[DFT (PBEsol)] Ag7Al3 (#6), Au_{Ag} (site 3 of 7), 1 in every 28 substituted (remark: doubtful): density of electronic states g(E) within roughly 0.4 eV on either side of the Fermi level = 0.243 states/eV per atom
[SG4] CNSc4 (#12), neutral B_{i}, 36-atom supercell: density of electronic states g(E) within roughly 0.4 eV on either side of the Fermi level = 0.696 states/eV per atom
[r2SCAN+D3(BJ)-ATM] GaLaNPd (#129): density of electronic states g(E) within roughly 0.4 eV on either side of the Fermi level = 0.326 states/eV per atom
[HSE06 hybrid DFT] Pt7Sc3Si4 (#2): density of electronic states g(E) within roughly 0.4 eV on either side of the Fermi level = 0.295 states/eV per atom
[r2SCAN+rVV10] Bi2IrMg6 (#157), Ag_{Ir}, 1 in every 6 substituted: density of electronic states g(E) within roughly 0.4 eV on either side of the Fermi level = 0.312 states/eV per atom
[HISS] LaRh2P2 (P3221), neutral Rh-on-P antisite, 30-atom cell: density of electronic states g(E) within roughly 0.4 eV on either side of the Fermi level = 0.321 states/eV per atom
[BEEF-vdW] Ta4W3 (#139), neutral V_{W} (next to 4 Ta and 4 W), 35-atom supercell: density of electronic states g(E) within roughly 0.4 eV on either side of the Fermi level = 0.923 states/eV per atom
[TM] IrMo3 (#223), Cu_{Ir}, 1 in every 8 substituted: density of electronic states g(E) within roughly 0.4 eV on either side of the Fermi level = 1.026 states/eV per atom
[vdW-DF3-opt2] Ca2GaGe4Ni3 (#115), neutral Ni_{Ge} (site 2 of 3), 30-atom supercell: density of electronic states g(E) within roughly 0.4 eV on either side of the Fermi level = 0.507 states/eV per atom
[HISS] Fe5Al8 (I-43m), Ga substituting for Al (12-fold site), 1 in 16: density of electronic states g(E) within roughly 0.4 eV on either side of the Fermi level = 0.259 states/eV per atom, electron spin polarization in an energy window around EF = -1.97 %, net magnetic moment of the simulation cell (spin only) = 24.72 μ_B, maximum local spin moment = 2.899 μ_B
[r2SCAN+SOC] BIr6Ti2 (#225), neutral V_{Ir}, 36-atom supercell: density of electronic states g(E) within roughly 0.4 eV on either side of the Fermi level = 0.366 states/eV per atom
[r2SCAN+rVV10] AgGaSc2 (#225), neutral V_{Sc}, 32-atom supercell: density of electronic states g(E) within roughly 0.4 eV on either side of the Fermi level = 0.667 states/eV per atom
[TM] Pd8Sc2Te (#123): density of electronic states g(E) within roughly 0.4 eV on either side of the Fermi level = 0.310 states/eV per atom
[DFT (PBEsol)] Mo4CdGeC2 (Amm2): density of electronic states g(E) within roughly 0.4 eV on either side of the Fermi level = 0.536 states/eV per atom
[TM] TiWSi (Pnma), Nb substituting for Ti, 1 in 8: density of electronic states g(E) within roughly 0.4 eV on either side of the Fermi level = 0.490 states/eV per atom
[HSEsol] La2Pt4Al3Si (P-4m2), Pd substituting for Pt (site 1 of 3), 1 in 16: density of electronic states g(E) within roughly 0.4 eV on either side of the Fermi level = 0.470 states/eV per atom